First-principles data

m-zirconium oxide, La at the Zr position adjacent to N at the O position (La_{Zr}–N_{O}), charge +3, spin 1/2, on the O site with 3 Zr at a mean 2.09 Å, about C1 symmetry, nucleus: O with 1 N at 1.34 Å, 2 Zr at 2.19 to 2.44 Å and 1 La at 2.40 Å, 1.34 Å from the atom with the most spin | hybrid DFT (HSE06) | isotropic part of the ¹⁷O hyperfine tensor -16.2 MHz | A_dip(¹⁷O) (A∥ = A_iso + 2A_dip) -28.3 MHz | ¹⁷O quadrupole coupling constant -11.8 MHz | electric field gradient asymmetry parameter 0.42 | net spin within the atom's Voronoi cell 0.151 electrons | spin-up minus spin-down s occupation in the atom's PAW sphere 0.002 electrons
a-Si2N2O (1.7 NH2 nm⁻², 3.4 OH nm⁻², 3.4 NH nm⁻²), etch step (*N)(*O)2Si(NH2) + HCl(g) → (*O)2SiCl(NH2) + *NH (HCl breaking the Si-N back bond), Si center, neighbors before reaction O (1.63 Å), O (1.64 Å), N (1.71 Å) and N (1.72 Å), scission of the 1.72 Å bond, 1.18 nm² cell | transition-state theory on RPBE//r2SCAN+rVV10 (remark: r2SCAN+rVV10 missed its lab check on barriers; its edge-sharing tetrahedra may be unusually reactive; one patch of a glass that a learned potential made; one site of one small amorphous model; the surface is metastable, as it has a lower form) | log10(r/s⁻¹) for barrier crossing per vacant site from the gas at 1 Torr and 250 °C -9.7 | log10(r/s⁻¹) for barrier crossing per vacant site from the gas at 1 Torr and 600 °C -4.8
amorphous In-Ga-O with In:Ga = 1:1, In atom (neighbours O at 2.12, 2.15, 2.20 and 2.23 Å; H at 1.85 Å; nearest metal In at 3.30 Å; 1.85 Å from the defect) at an O vacancy holding one H (charge +1; as H on metal; the missing O was bonded to 2 In and 2 Ga; nearest metals Ga at 2.1 Å, In at 2.2 Å, Ga at 2.4 Å, In at 2.9 Å and In at 3.4 Å) | r2SCAN ΔSCF (remark: not checked against measurements; a learned potential made the glass; the structure isn't a minimum in HSE06; without the cell's charged background, about 0.2 eV higher per unit of positive charge) | In 3d binding energy relative to the average for indium in the defect-free film 0.52 eV
aqueous reaction H15FSi10 (SMILES F[Si]12[SiH2][SiH]3[SiH2][SiH]([SiH2][SiH]([SiH2]3)[SiH2]1)[SiH2]2) + S(O)2(OH)(OOH) → H15FOSi10 (SMILES F[Si]12O[SiH2][SiH]3[SiH2][SiH]([SiH2][SiH]([SiH2]3)[SiH2]1)[SiH2]2) + H2SO4, non-ionized species at 1 mol·L⁻¹ in pure water, solvent not modeled explicitly | LC-ωPBE-D3(BJ)/SMD//B3LYP-D4 (remark: checked against only a few measurements) | Gibbs free energy of reaction at 25 °C -514.1 kJ mol⁻¹